Calculated properties

| formula | space group | system | method | remark | workfunction [eV] |
|---|---|---|---|---|---|
| (0001)-oriented AlAg6 surface | R-3, #148 | film thickness 11.6 Å | HSE | - | 4.5 |
| (100)-oriented Cu3Ag5 surface | C2/m, #12 | film thickness 13.5 Å | HSE | - | 4.1 |
| (001)-oriented InAg2 surface | Cmcm, #63 | film thickness 4.8 Å | HSE | - | 4.3 |
| (001)-oriented Ag4Zr surface | Immm, #71 | film thickness 7.3 Å | HISS | - | 3.2 |
| (100)-oriented CaSr2Ba3 surface | Cmmm, #65 | film thickness 13.3 Å | r2SCAN+SOC | - | 2.4 |
| (110)-oriented GaCuPdHf surface | F-43m, #216 | film thickness 8.8 Å | HLE17 | - | 4.5 |
| Sc2SeS | R3m | (11-20) surface, 9.1 Å film | mTASK | - | 2.2 |
| Ta2VW3 | P4/mmm | (110) surface, 8.9 Å film | r2SCAN+SOC | - | 4.8 |
| (10-10)-oriented Sn2Al3CoY3 surface | P-62m, #189 | film thickness 12.4 Å | rMS-RPBEl | - | 3.3 |
| Zr4Zn3Al | P4/mmm | (110) surface, 4.3 Å film | r2SCAN+SOC | - | 3.6 |
| (100)-oriented SnNbHf surface | I4/mmm, #139 | film thickness 6.0 Å | rMS-RPBEl | - | 4.1 |
| Ni3AuInBi | P3m1 | (11-20) surface, 8.8 Å film | r2SCAN+rVV10 | - | 4.5 |
| (110)-oriented Ga4Ca3Si2 surface | C2/m, #12 | film thickness 7.8 Å | HSE | - | 4.1 |
| (010)-oriented AlZn5Cu6 surface | Cmmm, #65 | film thickness 12.6 Å | GGA-PBEsol | - | 4.8 |
| (100)-oriented RhGeO4 surface | Cmmm, #65 | film thickness 12.6 Å | r²SCAN | - | 6.8 |
| (110)-oriented Sc3Si surface | Pnma, #62 | film thickness 8.2 Å | GGA-PBEsol | - | 3.4 |
| (010)-oriented RuYSi surface | Pnma, #62 | film thickness 6.4 Å | BEEF-vdW | - | 3.9 |
| (110)-oriented Mn4WNb5 surface | P4/mmm, #123 | film thickness 8.7 Å | optB88-vdW | doubtful | 4.2 |
| (0001)-oriented Ni3Sn-type AlLa3 surface | - | film thickness 8.1 Å | GGA-PBEsol | - | 3.3 |
| TaSnSe2 | P63/mmc | (11-20) surface, 5.1 Å film | rev-vdW-DF2 | - | 4.7 |
| (100)-oriented SnAgAu4 surface | C2/m, #12 | film thickness 9.6 Å | mBEEF | - | 5.0 |
| (100)-oriented Pd7LaAs2 surface | I4/mmm, #139 | film thickness 8.3 Å | N12 | - | 3.8 |
| Ti2Ta2Zn | Fmmm | (010) surface, 8.7 Å film | r2SCAN+SOC | - | 4.4 |
| Zn3Au2Sc2 | - | (100)-oriented film, slab thickness of about 9 Å, indexed in the ordered cell, Au atoms nearest the surface replaced with Cu | HSE | - | 3.6 |